Calculated properties

With rev-vdW-DF2, we obtain for SiSiSi(ads) → Si2(ads) + Si(ads) on the Ru(0001) surface a Si-Si distance in the transition state (breaking bond) of 4.24 Å, a magnitude of the transition state's imaginary frequency (rigid slab) of 22 cm-1, a net Bader charge on the adsorbate in the transition state of 1.01 e and a zero-point correction to the forward barrier of 0.01 eV.

Calculations on the gas-phase dissociative ionization e⁻ + HfCl3(OiPr) → HfCl2(OiPr)⁺ + Cl + 2 e⁻ with r2SCAN-D4//ωB97X-D3(BJ) (remark: not checked against measurements) yield a thermochemical threshold energy at 0 K of 12.27 eV.

Calculations on an isolated neutral I–Ba atom pair (vs. Ecm, classical scattering on the repulsive part of V(r), lowest state found) with scalar-relativistic CCSD(T) (remark: not checked against measurements; less sure, as one determinant describes the pair poorly) yield a momentum-transfer cross section (at 1000 eV) of 2.22 Å² and a momentum-transfer cross section (at 3000 eV) of 1.16 Å².

With rev-vdW-DF2, we obtain for BC_ad → B_ad + Cad on iridium (211) (remark: this method missed its lab check) an activation barrier from the adsorbed reactant of 0.83 eV.

With r2SCAN+rVV10, we obtain for the etch step *MoF + *F → MoF2(g) (the Mo is an adatom, and takes F from the terrace) on Mo(110) with 0.9×10¹⁴ cm⁻² F adsorbed on the terrace (lateral cell area of 1.12 nm²) (remark: not checked against measurements; the open-shell product is less sure) a reaction energy (to the separated products) of 4.93 eV, a desorption energy of the gaseous product of 4.51 eV and a desorption energy of the gaseous product (from its lowest adsorbed form found) of 5.20 eV.

Calculations on V on Zn's site in ZnInGaO4 (R3m) (ordered model, charge +3, no free-carrier scattering, 1e20 defects/cm³, averaged over directions) with PBEsol (partly with r2SCAN force constants) + T-matrix and Boltzmann transport (remark: the same calculation in r2SCAN missed its lab check on dopants that give free carriers; the defect's scattering is probably a little low; the real, disordered material conducts heat much less well; probably a little high, from the phonon mesh) yield a reduction of the lattice thermal conductivity at 300 K of 28 % and an added thermal resistivity at 300 K of 16 m K/kW.

Calculations on Cl replacing one Se atom in an isolated Janus MoSSe monolayer of 2H type with r2SCAN+rVV10 (remark: not checked against measurements) yield a formation energy when neutral (from Cl2 gas and solid Se) of 0.66 eV.

With r2SCAN+rVV10, we obtain for a free-standing (010) film of 3 cation layers cut from monoclinic (P21/c) Hf0.5Zr0.5O2 (Hf and Zr in alternate planes, bare) (remark: not checked against measurements; it may have no barrier to the lower form; only metastable) a mean bond length in cation layer 1 (counted from the face with the higher vacuum level) of 2.044 Å, a mean bond length in cation layer 2 (counted from the face with the higher vacuum level) of 2.104 Å and a mean bond length in cation layer 3 (counted from the face with the higher vacuum level) of 2.049 Å.

Calculations on Zn_Ge in argutite (GeO2) (charge -2, atom: O with 2 Ge at 1.81 Å and 1 Zn at 2.00 Å, 2.0 Å from the defect) with DFT-r2SCAN yield a Bader charge of O (ground state) of -1.31 e and a change in the Bader charge of O (from the perfect crystal) of -0.02 e.

With r2SCAN-D4//ωB97X-D3(BJ), we obtain for the gas-phase dissociative electron attachment e⁻ + guan → (CH3)2NCNCH(CH3)2⁻ + NiPr (parent molecule: the neutral radical of the N,N'-diisopropyl-2-dimethylamidoguanidinato ligand) (remark: not checked against measurements) a thermochemical threshold energy at 0 K of 2.35 eV.

With B2GP-PLYP-D3(BJ)//ωB97X-D3(BJ), we obtain for the gas-phase dissociative electron attachment e⁻ + PbOCl2 → PbCl2⁻ + O (remark: not checked against measurements) a thermochemical threshold energy at 0 K of -0.90 eV.

Calculations on the reaction cyclo[CH2CH2CH2CH2CHCH]* → cyclo[CH2CH2CH2CHCHCH]* + H* on Si-terminated TiSi(210) (axes b < c < a) with optB88-vdW//rev-vdW-DF2 (remark: not checked against measurements) yield a reaction energy (each species adsorbed separately) of 0.29 eV.

With rev-vdW-DF2, we obtain for AlMe3 adsorbed on bare RuAl(110) (coverage 1.00 per nm², intact) a shortest bond from adsorbate Al to surface Ru of 2.52 Å.

Calculations on the reaction O-H* + HfCpCl3 → O-HfCl3* + CpH (HfCpCl3 = trichloro(cyclopentadienyl)hafnium) on amorphous Ta2O5 with 4.7 OH per nm² (1.27 nm² cell, gas at 10 Pa) with transition-state theory on ωB97M-V//r2SCAN+rVV10 (remark: r2SCAN+rVV10 missed its lab check on sticking probabilities; includes a surface proton's move; one patch of a glass that a learned potential made; other bonds change too; the slab has a lower form; with estimated vibrations) yield a log10 of the rate constant of the reaction from the adsorbed state in s⁻¹ (250 °C) of -1.5.

With DFT-PBEsol, we obtain for Al randomly substituted for Ta in TaC (No. 225) (c = 12.0/100 per lattice site, or 24% relative to Ta sites only) a typical distance from Al to the nearest Al of 3.02 Å, a typical distance from Al to the nearest Ta of 3.06 Å, a typical distance from Al to the nearest C of 2.13 Å, a typical distance from Ta to the nearest Ta of 3.09 Å, a typical distance from Ta to the nearest C of 2.19 Å and a typical distance from C to the nearest C of 3.05 Å.

Calculations on Al0.75Sc0.25N in the flat-layer P6_3/mmc-type hexagonal structure (planarity imposed), cation sites 12.5% occupied by Hf and 4.17% vacant for charge neutrality (no applied stress, one SQS realization with cell contents Al28Sc12Hf6N48) with r2SCAN+rVV10 (remark: not checked against measurements) yield a lattice constant a of 3.452 Å and a lattice constant c of 4.348 Å.

Calculations on SiClF adsorbate on Mo5Si3(110), Si-terminated with rev-vdW-DF2 yield a shortest bond from adsorbate Si to surface Mo of 2.50 Å, a F-Si bond length within the adsorbate of 1.62 Å and a Si-Cl bond length within the adsorbate of 2.09 Å.

Calculations on the gas-phase reaction InMe2(O2CH) → InMe2 + O2CH with a collision-limit estimate on ωB97M(2)//PBE0-D3(BJ) (remark: not checked against measurements) yield a log10 of an upper bound on the high-pressure rate constant in s⁻¹ (200 °C) of -31.4, a log10 of an upper bound on the high-pressure rate constant in s⁻¹ (300 °C) of -22.5 and a log10 of an upper bound on the high-pressure rate constant in s⁻¹ (400 °C) of -16.3.

With a collision-limit estimate on ωB97M(2)//PBE0-D3(BJ) with Lindemann falloff, we obtain for the gas-phase reaction Co(iPr-dad)2 → Co(CH3CH(CH3)NCHCHNCHCH3)(iPr-dad) + CH3 (iPr-dad: 1,4-diisopropyl-1,4-diazabutadiene) (remark: not checked against measurements) a log10 of an upper bound on the rate constant in s⁻¹ (300 °C, in 100 Pa of N2) of -0.5.

With ωB97M-V//ωB97X-D3(BJ), we obtain for gaseous BF(NH2) (name: amidofluoroboron) a B 2s share of the extra electron's orbital in the relaxed anion of 38 %, a B 2p share of the extra electron's orbital in the relaxed anion of 32 %, a H 1s share of the extra electron's orbital in the relaxed anion of 6 %, a F 2p share of the extra electron's orbital in the relaxed anion of 5 %, a share of the extra electron's orbital in the relaxed anion that lies outside the free atoms' occupied shells of 15 % and a root-mean-square radius of the extra electron's orbital in the relaxed anion of 1.9 Å.

With r2SCAN+rVV10, we obtain for a hexagonal wurtzite AlN(0001) slab between the Ti-terminated (111) surfaces of two TiC electrodes shorted together (8 cation planes thick, rock-salt TiC strained to fit the film, abrupt single-domain model, at the interface that the polarization points away from) (remark: not checked against measurements) a distance from the film's outermost cations to the electrode's first plane of 2.62 Å, a buckling of the electrode's first plane of 0.00 Å, a Bader charge of the nearer half of the electrode of 5.62 e/nm², a mean Bader charge of the film's outermost N of -2.27 e and a greatest height of the film's N beyond its outermost cations of 0.59 Å.

Calculations on oxygen vacancy in 2:1:1 amorphous In-Ga-Zn oxide (In:Ga:Zn cation ratio) with DFT-r2SCAN (remark: a learned potential made the glass; not checked against measurements; the RPA puts such levels lower in energy) yield a standard deviation over samples of the transition level (+2/0, between each charge's most stable site) of 0.15 eV.

Calculations on the reaction O-Zr(NMe2)3* + NH3 → O-Zr(NH2)(NMe2)2* + HNMe2 (co-reactant's ligand exchange; following O-H* + Zr(NMe2)4 → O-Zr(NMe2)3* + HNMe2; the grafted Zr is bonded to one O and one OH of the surface) on alpha-cristobalite SiO2 (101) surface, single silanol coverage 4.9 /nm² (1.63 nm² slab cell) with r2SCAN+rVV10 yield a H-N distance at the transition state (a bond that the reaction forms) of 1.30 Å, a Zr-N distance at the transition state (a bond that the reaction forms) of 2.26 Å, a N-H distance at the transition state (a bond that the reaction breaks) of 1.36 Å, a Zr-N distance at the transition state (a bond that the reaction breaks) of 2.26 Å and a lower bound on the transition state's imaginary frequency of 1342 cm-1.

With DFT-HSE06, we obtain for Mg on In's site in bixbyite In2O3 (Ia-3) (charge 0, spin 1/2, on the In site with 6 O at a mean 2.19 Å, about C2 symmetry, nucleus: In with 6 O at 2.12 to 2.23 Å, 2.23 Å from the atom with the most spin, mean of 2 alike) (remark: a lower, rearranged state exists) a quadrupole coupling eQVzz/h of ¹¹⁵In of 139 MHz, a field-gradient asymmetry η of 0.78, a net spin on the atom (in its Voronoi cell) of -0.004 electrons, a net s spin on the atom (in its PAW sphere) of -0.002 electrons and a net p spin on the atom (in its PAW sphere) of -0.003 electrons.

With HSE06 ΔSCF on r2SCAN+rVV10 geometries, we obtain for a C atom (bonded to H, 2 C and Zr; one of 5 alike) of intact adsorbed ZrCp(NMe2)3 on non-crystalline Si3N4 functionalized with NH2 at 4.3 groups/nm² and NH at 4.3 groups/nm² (adsorbed at an areal density of 0.86/nm²) (remark: its lab check passed, but had no case like this; one small patch, and a learned potential made the glass; the surface is metastable, as it has a lower form; partly dissociated, with a bond stretched by over 18%; a bond of the surface opens) a core-level C 1s binding energy (from the vacuum level of the adsorbate-free surface, calibrated to one measured line) of 289.67 eV.

With r2SCAN+rVV10 with PBEsol's Born charges and ε∞, we obtain for Ba-alloyed SrTiO3 perovskite with 3 Ba on the Sr sublattice per 4 formula units (lowest arrangement found, (001) film clamped to the lattice of LaNiO3, space group P4mm, pseudocubic axes a ≤ b, single domain at 0 K and fixed strain) (remark: this method missed its lab check; for one orientation of the dopants; the cell is polar, so this may be a frozen ferroelectric's response; omits the quantum motion that keeps real SrTiO3 non-polar) a permittivity between fields of ±1 MV/cm (normal to the film) of 17.6, a polarization induced by 1 MV/cm (normal to the film, in the stiffer sense) of 1.46 μC/cm² and an energy density stored at 1 MV/cm (normal to the film, in the stiffer sense) of 0.72 J/cm³.

Calculations on the Al-B pair (Al on Cu's site and interstitial B) in Cu (Fm-3m) (108-site supercell, 2.15 Å apart, sharing 4 host neighbours, B beside 5 Cu) with DFT-r2SCAN (remark: not checked against measurements; the lone B has another site of nearly the same energy) yield a binding energy (positive if they attract) of -0.278 eV.

With rev-vdW-DF2, we obtain for the band of the Si-Cl stretch of Cl bonded to Si (mixed with the motion of the slab's own bonds; 4 modes per cell) on Cl/Si0.5Ge0.5(100)-(2×1) with two Cl per dimer (one on each atom) (lateral cell size 1.2 nm²) (remark: not checked against measurements; one random arrangement of the alloy) an infrared intensity (per cell, field normal to the surface) of 53 km/mol.

With r2SCAN+rVV10, we obtain for wurtzite-type AlN with boron substituted on 2.08% of the cation sites (no applied stress, one SQS realization with cell contents Al47BN48) a mean Bader charge of Al of 2.50 e, a mean Bader charge of B of 2.19 e and a mean Bader charge of N of -2.49 e.

Calculations on a Cl atom (in Cl2Sn; bonded to Sn, and to Ni of the surface) of reacted SnCl4 (split into Cl2Sn (on Ni and Si) and 2 × Cl (on Si)) on NiSi(010) (clean surface, Pnma indexing, b = shortest axis) (adsorbed at an areal density of 0.89/nm²) with PBEsol ΔSCF on r2SCAN+rVV10 geometries (remark: its lab check passed, but had no case like this; the thin slab distorts; the surface is metastable, as it has a lower form; other products may be lower) yield a core-level Cl 2p3/2 binding energy (from the Fermi level, calibrated to one measured line) of 198.12 eV.

With DFT-HSE06, we obtain for a vacancy of O in rutile SnO2 (P42/mnm) (in its lowest form at each charge) (remark: not checked against measurements) a change in formation energy at a hydrostatic volume change of -1.5% (charge +2, Fermi level at the valence band top) of 22 meV, a change in formation energy at a hydrostatic volume change of +1.5% (charge +2, Fermi level at the valence band top) of -35 meV, a change in formation energy at -2% biaxial strain in the (001) plane (charge +2, Fermi level at the valence band top) of -101 meV, a change in formation energy at +2% biaxial strain in the (001) plane (charge +2, Fermi level at the valence band top) of -4 meV, a change in formation energy at -1% strain under uniaxial stress along [100] (charge +2, Fermi level at the valence band top) of -14 meV and a change in formation energy at +1% strain under uniaxial stress along [100] (charge +2, Fermi level at the valence band top) of -1 meV.

With scalar-relativistic MP2, we obtain for an isolated pair of neutral Fe and In atoms (lowest electronic state found, spin-unrestricted) (remark: unlike r2SCAN's) a net number of unpaired spins (0.9 Å apart) of 5.